First-principles data

1. Zn2Si2SbAs3 (C2, #5), start: r²SCAN, carriers: holes: G0W0@r2SCAN, with spin-orbit coupling where it matters, at 300 K p-type DOS effective mass m_d* at the G₀W₀ level 0.33 m_0
2. wurtzite beryllium monoxide (P63mc, #186), start: r²SCAN, carriers: holes: G0W0@r2SCAN, with spin-orbit coupling where it matters, at 300 K p-type DOS effective mass m_d* at the G₀W₀ level 1.86 m_0
3. Dy2TeS2 (Immm, #71), start: r²SCAN, carriers: holes: G0W0@r2SCAN, with spin-orbit coupling where it matters, at 300 K (remark: without spin-orbit coupling) p-type DOS effective mass m_d* at the G₀W₀ level 0.85 m_0
4. Ba2HoB2O6Cl (P21/m, #11), start: r²SCAN, carriers: holes: G0W0@r2SCAN, with spin-orbit coupling where it matters, at 300 K (remark: without spin-orbit coupling) p-type DOS effective mass m_d* at the G₀W₀ level 3.51 m_0
5. CaC2-type barium dioxide, start: r²SCAN, carriers: holes: G0W0@r2SCAN, with spin-orbit coupling where it matters, at 300 K p-type DOS effective mass m_d* at the G₀W₀ level 3.99 m_0